| Crystal | Space group | Case | Functional | Remark | a_iso(²⁷Al) [MHz] | b(²⁷Al) = (A∥ − A_iso)/2 [MHz] |
|---|---|---|---|---|---|---|
| wurtzite AlN | #186 | Si–Ge complex (Si_Al–Ge_Al), charge -1, spin 1/2, about Cs symmetry, nucleus: Al with 4 N at 1.83 to 1.95 Å, 3.24 Å from the atom with the most spin, mean of 2 alike | PBEsol on HSE06 geometries | this charge is never the stable one; the isotropic part lacks core polarization | 10.6 | 0.65 |
| theta-Al2O3 | - | H–N complex (H_i–N_O), charge -1, spin 1/2, on the O site with 3 Al at a mean 1.83 Å, about Cs symmetry, nucleus: Al with 4 O at 1.78 to 1.84 Å, 2.18 Å from the atom with the most spin, mean of 2 alike | r²SCAN on HSE06 geometries | this charge is never the stable one; the isotropic part lacks core polarization | 239 | 18.3 |